| formula | space group | system | functional | remark | result |
|---|---|---|---|---|---|
| Sr2CaAs2O8 | R-3m, rhombohedral | electrons in the conduction band | HSE06 with spin–orbit coupling | - | thermopower at 300 K for a doping level of 1e+18 cm⁻³ -379 uV/K; thermopower at 300 K for a doping level of 1e+19 cm⁻³ -191 uV/K; thermopower at 300 K for a doping level of 1e+20 cm⁻³ -57 uV/K |
| SrBa3Sb2O9 | P-1, triclinic | electrons in the conduction band | r2SCAN with spin–orbit coupling | - | thermopower at 300 K for a doping level of 1e+18 cm⁻³ -387 uV/K; thermopower at 300 K for a doping level of 1e+19 cm⁻³ -199 uV/K; thermopower at 300 K for a doping level of 1e+20 cm⁻³ -65 uV/K |
| barium strontium zinc arsenide (BaSrZnAs2) | Cmc21, orthorhombic | electrons in the conduction band | r2SCAN with spin–orbit coupling | The undoped crystal's own electrons and holes change the coefficient by 10 μV/K or more up to 10¹⁸ per cm³ at 900 K, and the second set's often at heavier doping and lower temperature too. Those values hang on the gap, and on giving electrons and holes the same relaxation time. r2SCAN usually makes a gap too narrow. HSE06 gives these bands a gap of 1.08 eV | thermopower at 300 K for a doping level of 1e+18 cm⁻³ -399 uV/K; thermopower at 300 K for a doping level of 1e+19 cm⁻³ -217 uV/K; thermopower at 300 K for a doping level of 1e+20 cm⁻³ -77 uV/K; thermopower at 300 K for a doping level of 1e+21 cm⁻³ -20 uV/K |
| magnesium carbodiimide | R-3m, rhombohedral | electrons in the conduction band | r2SCAN with spin–orbit coupling | - | thermopower at 300 K for a doping level of 1e+18 cm⁻³ -597 uV/K; thermopower at 300 K for a doping level of 1e+19 cm⁻³ -400 uV/K; thermopower at 300 K for a doping level of 1e+20 cm⁻³ -209 uV/K; thermopower at 300 K for a doping level of 1e+21 cm⁻³ -66 uV/K |